Calculated properties

Crystal & System & Method & Remark & ¹⁷O C_Q [MHz] \\
\hline
InGaZnO4 with an amorphous structure & O atom (bonded to 1 Ga and 3 Zn; 3.87 Å from the defect) at interstitial H (charge -1; as a hydroxyl; nearest metals In at 2.6 Å, Zn at 2.6 Å, Ga at 2.7 Å, In at 2.7 Å and In at 2.7 Å) & HSE06 on r²SCAN geometries & such values missed their lab check; a learned potential made the glass; metals trap two of the electrons, and in HSE06 such forms are almost never as stable as charge +1 & -2.29 \\